First-principles data

Q: What does r2SCAN+rVV10 give for C2O6SbTl [#15]?
A: The electron effective mass in a direction tilted 2 degrees from the c axis is 0.39 mₑ, the electron effective mass m* along a direction tilted 2° from the reciprocal axis a* is 1.6 mₑ and the electron effective mass m_e* along the b direction is 1.9 mₑ.

Task: estimate the r2SCAN result for HfS5Y2 [#62].
Answer: electron effective mass m_e* along the b direction 0.51 mₑ, electron mass parallel to the c-axis 0.84 mₑ and m_e*[100] 1.1 mₑ

Q: What does r2SCAN give for Mg2HfZrN4 [P2/m]?
A: The electron effective mass m_e* along the b direction is 0.37 mₑ, the electron effective mass at 4° from the normal to the ab plane is 0.38 mₑ and the conduction-band effective mass at 4° from the a axis is 0.42 mₑ.

Q: What does r2SCAN+rVV10 give for AgBr5Na4 [#166]?
A: The conduction-band effective mass parallel to the ab plane is 0.33 mₑ and the electron mass parallel to the c-axis is 0.69 mₑ.

Q: What does r2SCAN give for AgGaO2 [Pna21]?
A: The electron effective mass m_e* along the b direction is 0.21 mₑ, the electron mass parallel to the c-axis is 0.27 mₑ and the m_e*[100] is 0.30 mₑ.

Q: What does r2SCAN give for F6LiP [#148]?
A: The conduction-band effective mass parallel to the ab plane is 0.80 mₑ and the electron mass parallel to the c-axis is 0.76 mₑ.

Q: What does r2SCAN+rVV10 give for Br3NNdY [#12]?
A: The electron effective mass m_e* along the b direction is 0.90 mₑ, the conduction-band effective mass at 10° from the a axis is 1.4 mₑ and the electron effective mass at 10° from the normal to the ab plane is 4.2 mₑ.

Q: What does r2SCAN+rVV10 give for C18H6F10 [P-1]?
A: The electron effective mass m_e* at 9° to [1−11] is 1.0 mₑ, the electron effective mass m_e* at 12° to [10−1] is 15 mₑ and the electron effective mass m_e* at 9° to [110] is 22 mₑ.

Q: What does r2SCAN+rVV10 give for CsTiP2S8 [Cc]?
A: The electron effective mass m* along a direction tilted 9° from the reciprocal axis a* is 29 mₑ.

Task: estimate the r2SCAN+U result for MgFeAlO4 [P4122].
Answer: conduction-band effective mass parallel to the ab plane 16 mₑ

Task: estimate the r2SCAN+rVV10 result for Br6GaK2Tl3 [#12].
Answer: electron effective mass m_e* along the b direction 0.33 mₑ, electron mass parallel to the c-axis 0.35 mₑ and effective electron mass along a* 1.2 mₑ

Q: What does r2SCAN give for As2BaO8Pt [#12]?
A: The electron effective mass m_e* along the b direction is 0.71 mₑ and the electron effective mass m_e* at 3° to [10−1] is 3.5 mₑ.